{"compound": "rock-salt ZnO", "method": "DFT-PBE", "highest zone-centre vibration of the computed cell [cm⁻¹]": 433.8}
{"compound": "InGa3Se4", "space_group": "P21/m", "system": "neutral Ga vacancy (site 2 of 3), 32-atom cell", "method": "PBE+D3(BJ)", "mean outward shift of the defect site's first shell of neighbours [Å]": -0.449, "largest shift of a host atom [Å]": 1.003}
{"compound": "CoPt2CuAl8", "space_group": "Cmmm", "method": "DFT-PBE", "density [g/cm³]": 6.008, "mean distance to the nearest neighbour [Å]": 2.515, "lattice constant a [Å]": 5.599, "lattice constant b [Å]": 8.480, "lattice constant c [Å]": 8.481, "mean distance from Pt to its 10 nearest neighbours [Å]": 2.607}
{"compound": "Sn2Si3Ge5", "space_group": "Cm", "system": "neutral Ge-on-Si antisite (site 1 of 2), 30-atom cell, from the pure elements", "method": "r²SCAN+rVV10", "defect formation energy [eV]": -0.02}